OH-terminated amorphous SiO2 (4.1 OH nm⁻²), reaction W(CO)6 → W(CO)5* + CO, 1.45 nm² surface unit cell, gas-phase pressure of 10 Pa
functional: transition-state theory on optB88-vdW//r2SCAN+rVV10
remark: r2SCAN+rVV10 missed its lab check on sticking probabilities; one patch of a glass that a learned potential made; the slab has a lower form
log10 of the net turnover frequency in s⁻¹ at 150 °C, neglecting competing reactions: -5.3
log10 of the net turnover frequency in s⁻¹ at 250 °C, neglecting competing reactions: -4.4
log10 of the net turnover frequency in s⁻¹ at 350 °C, neglecting competing reactions: -3.8
log10 of the net turnover frequency in s⁻¹ at 450 °C, neglecting competing reactions: -3.3

clean (0001) surface of ruthenium, reaction Hf(NMe2)4 → C8H23HfN4* + H* (by C-H scission; Hf(NMe2)4 = tetrakis(dimethylamido)hafnium) at a full inhibitor layer of pyridine (bound by pyridine → pyridine*; 2.5 per nm²), 1.57 nm² surface unit cell, gas-phase pressure of 10 Pa
functional: transition-state theory on optB88-vdW//r2SCAN+rVV10
remark: not checked against measurements; an unconfirmed saddle; assumes that the H is carried off; the inhibitors move aside, over an unknown barrier; with estimated vibrations
log10 of the net turnover frequency in s⁻¹ at 150 °C, neglecting competing reactions: -4.3
log10 of the net turnover frequency in s⁻¹ at 250 °C, neglecting competing reactions: -4.8
log10 of the net turnover frequency in s⁻¹ at 350 °C, neglecting competing reactions: -5.1

bare W(110), reaction [C4H11O3Si]* + Mo(CO)6 → [C4H11O3Si]Mo(CO)5* + CO at a full inhibitor layer of butyltrihydroxysilane (bound by Si(nBu)(OH)3 → SiC4H11O3* + ½ H2; 5.4 per nm²), less one molecule per cell,, 1.48 nm² cell, gas at 10 Pa
functional: transition-state theory on r2SCAN+rVV10
remark: not checked against measurements; from a constrained structure, not a true saddle; the reference layer relaxed to a lower form; the separated products may be too high; the top may be a constrained point on the way into the layer; with estimated vibrations
log10 of the net turnover frequency in s⁻¹ at 150 °C, neglecting competing reactions: -27.7
log10 of the net turnover frequency in s⁻¹ at 250 °C, neglecting competing reactions: -22.9
log10 of the net turnover frequency in s⁻¹ at 350 °C, neglecting competing reactions: -19.6

OH-terminated amorphous HfO2 (6.7 OH nm⁻²), reaction O-H* + HfCp2Cl2 → O-Hf(C5H5)2Cl* + HCl (HfCp2Cl2 = dichlorobis(cyclopentadienyl)hafnium) at a full inhibitor layer of bis(dimethylamino)dimethylsilane (bound by SiMe2(NMe2)2 + H* → SiC4H12N* + C2H7N; 1.7 per nm²), 1.19 nm² surface unit cell, gas-phase pressure of 10 Pa
functional: transition-state theory on HSE06-D3(BJ)//r2SCAN+rVV10
remark: not checked against measurements; from a constrained structure, not a true saddle; one patch of a glass that a learned potential made; with estimated vibrations
log10 of the net turnover frequency in s⁻¹ at 150 °C, neglecting competing reactions: -10.5
log10 of the net turnover frequency in s⁻¹ at 250 °C, neglecting competing reactions: -8.2
log10 of the net turnover frequency in s⁻¹ at 350 °C, neglecting competing reactions: -6.7

TiN(111) covered by a complete O layer continuing the N sublattice, with H on one third of the O atoms, reaction O-H* + Hf(NMe2)4 → O-Hf(NMe2)3* + HNMe2 (Hf(NMe2)4 = tetrakis(dimethylamido)hafnium) at a full inhibitor layer of trimethoxy(propyl)silane (bound by Si(nPr)(OMe)3 + H* → SiC5H13O2* + CH4O; 1.8 per nm²), less one molecule per cell,, 1.62 nm² surface unit cell, gas-phase pressure of 10 Pa
functional: transition-state theory on r2SCAN+rVV10
remark: not checked against measurements; an upper limit; other bonds change too; with estimated vibrations
log10 of the net turnover frequency in s⁻¹ at 150 °C, neglecting competing reactions: 4.1
log10 of the net turnover frequency in s⁻¹ at 250 °C, neglecting competing reactions: 4.1
log10 of the net turnover frequency in s⁻¹ at 350 °C, neglecting competing reactions: 4.0

a-Si3N4 with 4.3 NH2/nm² and 4.3 NH/nm², reaction N-H* + Ru(tmm)(CO)3 → N-Ru(CO)3(tmm·H)* (Ru(tmm)(CO)3 = tricarbonyl(trimethylenemethane)ruthenium) at a full inhibitor layer of methanesulfonic acid (bound by MeSO3H + NH2* → CH3SO3* + NH3; 3.4 per nm²), 1.16 nm² surface unit cell, gas-phase pressure of 10 Pa
functional: transition-state theory on r2SCAN+rVV10
remark: not checked against measurements; a higher saddle may lie on the way; from a constrained structure, not a true saddle; its edge-sharing tetrahedra may be unusually reactive; one patch of a glass that a learned potential made; the product can fall back, so it assumes a further step that takes 1 s; the slab has a lower form; the true top may be higher; with estimated vibrations
log10 of the net turnover frequency in s⁻¹ at 150 °C, neglecting competing reactions: -26.8
log10 of the net turnover frequency in s⁻¹ at 250 °C, neglecting competing reactions: -21.8
log10 of the net turnover frequency in s⁻¹ at 350 °C, neglecting competing reactions: -19.9

clean (110) surface of molybdenum, reaction TaCl5 → TaCl4* + Cl* at a full inhibitor layer of butanethiol (bound by BuSH → C4H9S* + ½ H2; 5.9 per nm²), less one molecule per cell,, 1.54 nm² surface unit cell, gas-phase pressure of 10 Pa
functional: transition-state theory on rev-vdW-DF2//r2SCAN+rVV10
remark: not checked against measurements; from a constrained structure, not a true saddle; its electronic state is in doubt; the adsorbed precursor is ionized, so this holds only at about one per cell; the product can fall back, so it assumes a further step that takes 1 s; the top may be a constrained point on the way into the layer; with estimated vibrations
log10 of the net turnover frequency in s⁻¹ at 250 °C, neglecting competing reactions: -12.4
log10 of the net turnover frequency in s⁻¹ at 400 °C, neglecting competing reactions: -12.8
log10 of the net turnover frequency in s⁻¹ at 550 °C, neglecting competing reactions: -12.9

amorphous Al2O3 with 7.2 OH per nm², reaction O-H* + MoO2Cl2 → O-MoO2Cl* + HCl at a full inhibitor layer of benzotriazole (bound by benzotriazole + OH* → C6H4N3* + H2O; 3.6 per nm²), 1.11 nm² cell, gas at 10 Pa
functional: transition-state theory on HSE06-D3(BJ)//r2SCAN+rVV10
remark: not checked against measurements; one patch of a glass that a learned potential made; the slab has a lower form; with estimated vibrations
log10 of the net turnover frequency in s⁻¹ at 250 °C, neglecting competing reactions: -10.9
log10 of the net turnover frequency in s⁻¹ at 400 °C, neglecting competing reactions: -8.8
log10 of the net turnover frequency in s⁻¹ at 550 °C, neglecting competing reactions: -7.4

Si(100)-(2×1), with one H on each dimer atom, reaction EtOH → OEt* + H* (by O-H scission, opening one of the surface's Si-Si bonds; EtOH = ethanol), 1.18 nm² cell, gas at 10 Pa
functional: transition-state theory on HSE06-D3(BJ)//r2SCAN+rVV10
remark: r2SCAN+rVV10 missed its lab check on sticking probabilities
log10 of the net turnover frequency in s⁻¹ at 150 °C, neglecting competing reactions: -9.6
log10 of the net turnover frequency in s⁻¹ at 250 °C, neglecting competing reactions: -7.7
log10 of the net turnover frequency in s⁻¹ at 350 °C, neglecting competing reactions: -6.4
log10 of the net turnover frequency in s⁻¹ at 450 °C, neglecting competing reactions: -6.3